Computed values

When PaPtAl [F-43m, No. 216] is calculated with r2SCAN, the compression modulus is 135 GPa.

When Cu12Ga [R-3, No. 148] is calculated with r2SCAN, the ΔH_f is -0.03 eV/atom.

When ZnSiTeO6 [P42nm, No. 102] is calculated with r2SCAN, the electron density-of-states effective mass is 0.34 m₀, the m*_DOS,h is 2.30 m₀, the minimum energy separation to the next conduction band for states near the CBM is 1.26 eV, the smallest principal value of the conduction-band effective mass tensor is 0.33 m₀, the maximum directional electron effective mass is 0.37 m₀ and the abs(E_c↑ − E_c↓) is 0.00 eV.

When Zr25Te48 [P3, No. 143] is calculated with r2SCAN, the net magnetization is 0.00 μB per atom.

When Sc2Ti6TaN9 [P-31m, No. 162] is calculated with r2SCAN, the atomic volume is 9.9 Å³ per atom.

We ran r2SCAN on Zr12SnTa2W2O36 [C2] and found that its compression modulus is 128 GPa.

We ran HSE06 on LiCuO2 [C2/m, No. 12] and found that its calculated E_gap is 2.32 eV.

When Sc2CF [I41/amd, No. 141] is calculated with r2SCAN, the compression modulus is 119 GPa.

When BaSrSF2 [I4mm, No. 107] is calculated with r2SCAN, the ΔH_f is -3.43 eV/atom.

When Pd_Ag in Ag3ScSb2S6 [R3, No. 146] is calculated with the study of a defect (r2SCAN+rVV10, along one configuration coordinate), the room-temperature linewidth of the acceptor emission band is 0.22 eV.

When Ba2Ir2Al [C2/c, No. 15] is calculated with r2SCAN, the G-modulus is 24 GPa and the Young's modulus (Y) is 65 GPa.

When the (112) facet of SrCa2CuZn2Si3 [Cmcm, No. 63] is calculated with LDA, the workfunction is 3.66 eV.

When Pb2PtSe2 [P1, No. 1] is calculated with r2SCAN, the ΔH_f is -0.47 eV/atom.

We ran r2SCAN on Ru8In24H [Immm, No. 71] (spin polarization neglected) and found that its D_calc is 8.25 g cm⁻³, its cohesive energy E_c is 3.55 eV/atom and its D(E_F) is 0.257 per eV per atom.

We ran r2SCAN+rVV10 on cadmium aluminum sulfide [I-42m, No. 121] and found that its D_calc is 3.17 g cm⁻³, its energy above the convex hull of competing phases is 25 meV atom⁻¹ and its cohesive energy E_c is 4.14 eV/atom. Measurements on CdAl2S4 (thiogallate, I-4) find a density of 3.06 g/cm³.

We ran a search for surface states (r2SCAN+rVV10) on ordered CaAg2Sn1.5Ge0.5Cl8 [P1, No. 1] (remark: a learned potential puts a cut that couldn't be used 0.07 J/m² lower) and found that its calculated energy by which filled surface states extend into the bandgap is 0.00 eV.

When Ti3Ta2V4C6 [C2/m, No. 12] is calculated with r2SCAN, the compression modulus is 241 GPa.

When CaGe2O5 [C2/c] is calculated with r2SCAN, the D_calc is 5.02 g cm⁻³, the energy above the convex hull of competing phases is 85 meV atom⁻¹ and the cohesive energy E_c is 5.21 eV/atom. Experimentally, CaGe2O5 (phase not stated) has a density of 4.86 g/cm³.

When Cu5Al5GeO12 [Pm, No. 6] is calculated with r2SCAN+U, the D_calc is 5.11 g cm⁻³ and the energy above the convex hull of competing phases is 28 meV atom⁻¹.

We ran r2SCAN on the (10-2) facet of GaZr4Sn3Te2Se2 [Pm, No. 6] and found that its adsorption energy E_ads of F at the r2SCAN level is -1.83 eV.

We ran r2SCAN on tantalum monocarbide [P63/mmc, No. 194] and found that its ΔH_f is -0.67 eV/atom. In the lab, TaC (Fm-3m) shows a formation enthalpy of -146.5 kJ/mol (298 K).

We ran r2SCAN on the (100) facet of Ca3Pd12Ag [Im-3m, No. 229] and found that its surface energy σ is 1.37 J m⁻².

When the (11-23) facet of cupric nitrate [R-3, No. 148] is calculated with r2SCAN+U+rVV10 (remark: perhaps lowered by a distortion), the surface energy σ is 0.42 J m⁻².

We ran r2SCAN+rVV10 on GaTeCl [Pnma] and found that its calculated smallest direct band-gap energy E_g,dir is 2.72 eV.

We ran r2SCAN+rVV10 on HfNb3Se2 [Cm] (anion: Se) and found that its energy change on hydrolysis to give H2Se is -0.74 eV per H₂O.

We ran r2SCAN on the (111) facet of ScNi4Ge [F-43m, No. 216] (different cut, spin-unpolarized) and found that its surface energy σ is 1.68 J m⁻².

When Ba6Mg2MnHfMo2O18 [I4/mmm, No. 139] is calculated with r2SCAN+U, the ΔH_f is -2.94 eV/atom.

When Fe3Pd [P4/nmm, No. 129] is calculated with r2SCAN (remark: the magnetic order is undecided), the net magnetization is 0.00 μB per atom.

When the (11-20) facet of K2Hg [P63/mmc, No. 194] is calculated with r2SCAN+rVV10, the workfunction is 2.23 eV.

We ran r2SCAN on the (01-1) facet of (NH4)3NaSn4F12 [P1, No. 1] (remark: may be polar) and found that its surface energy σ is 0.29 J m⁻².

When Ba2Ti9Sb9 [Cm, No. 8] is calculated with r2SCAN+rVV10, the ΔH_f is -0.70 eV/atom.

We ran r2SCAN+rVV10 on the (100) facet of tin sesquiselenide [C2/m, No. 12] and found that its surface energy σ is 0.17 J m⁻².